We ran transition-state theory on ωB97M-V//r2SCAN+rVV10 on the reaction O-H* + Ru(EtCp)2 → O-Ru(EtCp)* + EtCpH (Ru(EtCp)2 = bis(ethylcyclopentadienyl)ruthenium) on hydroxylated hexagonal La2O3(0001), with 10.0 OH per nm² (1.20 nm² cell, gas at 10 Pa) (remark: r2SCAN+rVV10 missed its lab check on sticking probabilities; the slab has a lower form; the surface has many forms, and lower ones may exist) and found that its activation energy for reaction out of the adsorbed state from the Arrhenius equation at 250 °C is 2.71 eV, its decadic logarithm of the rate coefficient in s⁻¹ for reaction out of the adsorbed state at 250 °C is -13.9, its log10 of the reverse rate constant in s⁻¹ at 250 °C is 9.3 and its log10 of the reaction probability per impingement at T = 250 °C is -22.7. We ran transition-state theory on HSE06-D3(BJ)//r2SCAN+rVV10 on the reaction WF5* + H2 → WHF4* + HF on amorphous HfO2 with 6.7 OH per nm², carrying the product of O-H* + WF6 → O-WF5* + HF (1.19 nm² cell, gas at 10 Pa) (remark: not checked against measurements; one patch of a glass that a learned potential made; the precursor's own reaction is doubtful) and found that its log10 of the site-normalized net reaction rate in s⁻¹ at 150 °C, with competing channels neglected is -17.0, its log10 of the site-normalized net reaction rate in s⁻¹ at 250 °C, with competing channels neglected is -13.4, its log10 of the site-normalized net reaction rate in s⁻¹ at 350 °C, with competing channels neglected is -10.9 and its log10 of the site-normalized net reaction rate in s⁻¹ at 450 °C, with competing channels neglected is -9.1. We ran ωB97M-V//r2SCAN+rVV10 on the reaction Ru(CO)3(dmbd·H)* + H2 → Ru(CO)2(dmbd·H)(H2)* + CO on amorphous WO3 with 4.1 OH per nm² (a model of tungsten's native oxide), carrying the product of O-H* + Ru(dmbd)(CO)3 → O-Ru(CO)3(dmbd·H)* (1.46 nm² cell) (remark: not checked against measurements; one patch of a glass that a learned potential made) and found that its reaction energy from the separated reactants to the adsorbed products is 0.52 eV, its ΔE, separated reactants → separated products is 0.74 eV and its energy of desorption of the volatile product is 0.22 eV. We ran r2SCAN+rVV10 on the reaction [C4H9S]* + MoO2Cl2 → Cl* + [C4H9S]MoO2Cl at a full inhibitor layer of butanethiol (bound by BuSH → C4H9S* + ½ H2; 5.6 per nm²) on bare TiN(100) (1.78 nm² cell) (remark: not checked against measurements; other bonds change too; the reference layer relaxed to a lower form) and found that its ΔE, separated reactants → separated products is 1.21 eV. When the reaction [C6H5FN]* + MoCl5 → Cl* + [C6H5FN]MoCl4 at a full inhibitor layer of FC6H4NH2 (bound by FC6H4NH2 + OH* → C6H5NF* + H2O; 3.6 per nm²) on a-Al₂O₃ with an OH site density of 7.2 sites/nm² (slab cell with a surface area of 1.11 nm²) is calculated with rev-vdW-DF2//r2SCAN+rVV10 (remark: not checked against measurements; in the adsorbed product the ligand only bridges to the surface; one patch of a glass that a learned potential made; the slab has a lower form), the reaction energy from the separated reactants to the adsorbed products is 0.61 eV. We ran transition-state theory on rev-vdW-DF2//r2SCAN+rVV10 on the reaction Ru(tmm)(CO)3 → Ru(tmm)(CO)3* (between the inhibitors; Ru(tmm)(CO)3 = tricarbonyl(trimethylenemethane)ruthenium) at a full inhibitor layer of butanal (bound by butanal → C4H7O* + ½ H2; 4.0 per nm²), less one molecule per cell, on bare W(110) (1.48 nm² cell, gas at 10 Pa) (remark: not checked against measurements; from a constrained structure, not a true saddle; the inhibitors move aside, over an unknown barrier; the top may be a constrained point on the way into the layer; the top may be too high; with estimated vibrations) and found that its decadic logarithm of the rate coefficient in s⁻¹ for reaction out of the adsorbed state at 250 °C is 0.7. When the reaction [C4H7O2]* + Ru(tmm)(CO)3 → [C4H7O2]Ru(tmm)(CO)2* + CO (Ru(tmm)(CO)3 = tricarbonyl(trimethylenemethane)ruthenium) at a full inhibitor layer of butanoic acid (bound by nPrCOOH → C4H7O2* + ½ H2; 6.3 per nm²), less one molecule per cell, on bare Ru(0001) (1.57 nm² cell) is calculated with optB88-vdW//r2SCAN+rVV10 (remark: not checked against measurements; from a constrained structure, not a true saddle), the apparent activation energy relative to the separated reactants is 4.76 eV and the activation energy from the adsorbed state is 5.23 eV. We ran optB88-vdW//r2SCAN+rVV10 on dicarbonyl(cyclopentadienyl)cobalt adsorbed on a full inhibitor layer of acetylacetone (enol) (bound by Hacac → C5H7O2* + ½ H2; 2.7 per nm²) on bare cobalt(0001) (slab cell with a surface area of 1.47 nm²) (remark: not checked against measurements) and found that its molecular adsorption energy, E(surface + molecule) − E(surface) − E(molecule) is -0.66 eV. When the reaction InCp → C5H4In* + H* (by C-H scission; InCp = (cyclopentadienyl)indium) at a full inhibitor layer of aniline (bound by aniline → C6H6N* + ½ H2; 2.6 per nm²) on bare molybdenum(110) (slab cell with a surface area of 1.54 nm²) is calculated with optB88-vdW//r2SCAN+rVV10 (remark: not checked against measurements; the inhibitors move aside, over an unknown barrier), the reaction energy from the separated reactants to the adsorbed products is -0.28 eV. When the reaction [C6H5N]H* + Ru(EtCp)2 → [C6H5N]Ru(EtCp)* + EtCpH (Ru(EtCp)2 = bis(ethylcyclopentadienyl)ruthenium) at a full inhibitor layer of aniline (bound by aniline → C6H6N* + H*; 2.7 per nm²) on bare NiSi(010), in the setting Pnma, whose b is the shortest axis (1.13 nm² cell, gas at 10 Pa) is calculated with transition-state theory on rev-vdW-DF2//r2SCAN+rVV10 (remark: not checked against measurements; from a constrained structure, not a true saddle; other bonds change too; the final products' energy is unknown; the slab has a lower form; with estimated vibrations), the log10 of the site-normalized net reaction rate in s⁻¹ at 150 °C, with competing channels neglected is -34.3, the log10 of the site-normalized net reaction rate in s⁻¹ at 250 °C, with competing channels neglected is -28.0 and the log10 of the site-normalized net reaction rate in s⁻¹ at 350 °C, with competing channels neglected is -23.7. We ran transition-state theory on r2SCAN+rVV10 on the reaction MoOCl4 → MoCl4* + O* on bare NiAl(110) surface (lateral cell area 0.92 nm², under 10 Pa of gas) (remark: this method missed its lab check on sticking probabilities; a higher saddle may lie on the way; the product can fall back, so it assumes a further step that takes 1 s) and found that its log10 of the site-normalized net reaction rate in s⁻¹ at 150 °C, with competing channels neglected is 4.0, its log10 of the site-normalized net reaction rate in s⁻¹ at 250 °C, with competing channels neglected is 3.4, its log10 of the site-normalized net reaction rate in s⁻¹ at 350 °C, with competing channels neglected is 2.8 and its log10 of the site-normalized net reaction rate in s⁻¹ at 450 °C, with competing channels neglected is 2.3. We ran rev-vdW-DF2//r2SCAN+rVV10 on the reaction C8H17S* + H2O → OctSH + OH* at a full inhibitor layer of 1-octanethiol (bound by OctSH → C8H17S* + ½ H2; 6.1 per nm²) on bare copper(111) (slab cell with a surface area of 1.48 nm²) (remark: r2SCAN+rVV10 missed its lab check on layers' densities and losses) and found that its reaction energy from the separated reactants to the adsorbed products is 0.89 eV, its ΔE, separated reactants → separated products is 2.27 eV, its reaction energy between isolated reactants and isolated products, surface annealed is 2.07 eV and its energy of desorption of the volatile product is 1.37 eV.